First-principles data

CsLaC2N4 (space group C2) by DFT-r2SCAN -> net magnetization 0.0 Bohr magnetons per atom
SbO2F (space group Cc) by r2SCAN+D4 -> net magnetization 0.0 Bohr magnetons per atom
ThPo (space group P63/mmc) by r2SCAN+rVV10 -> net magnetization 0.0 Bohr magnetons per atom
Mo3Hf3Ge2As (space group P-6) by DFT-r2SCAN (remark: the magnetic order is undecided) -> net magnetization 0.1 Bohr magnetons per atom
Li11Ge2Si2 (space group C2/m) by DFT-r2SCAN -> net magnetization 0.0 Bohr magnetons per atom
rubidium dichloroiodide (space group Pa-3) by r2SCAN+rVV10 -> net magnetization 0.0 Bohr magnetons per atom
Sr2KCl5 (space group I4/mcm) by r2SCAN+rVV10 -> net magnetization 0.0 Bohr magnetons per atom
GaHgCl4 (space group P-1) by r2SCAN+D4 -> net magnetization 0.0 Bohr magnetons per atom
NaBP2O7 (space group Pcca) by DFT-r2SCAN -> net magnetization 0.0 Bohr magnetons per atom
Ta2ZrC2 (space group R-3m) by DFT-PBEsol -> net magnetization 0.0 Bohr magnetons per atom
potassium hydrosulfide (space group R3m) by r2SCAN+rVV10 -> net magnetization 0.0 Bohr magnetons per atom
bismuth tellurochloride (space group P6_3mc) by r2SCAN+rVV10 -> net magnetization 0.0 Bohr magnetons per atom
Al2SiO5 (space group Imm2) by DFT-r2SCAN -> net magnetization 0.0 Bohr magnetons per atom
Ir2Te2BrCl (space group Pmm2) by r2SCAN+rVV10 -> net magnetization 0.0 Bohr magnetons per atom
ZnLiCsS2 (space group I-4m2) by r2SCAN+rVV10 -> net magnetization 0.0 Bohr magnetons per atom
LiBaCO3F (space group P-6c2) by HSE06+D3 -> net magnetization 0.0 Bohr magnetons per atom